Computed values

Ga6AsP5 in R3 by MS2 => ΔEf -0.39 eV/atom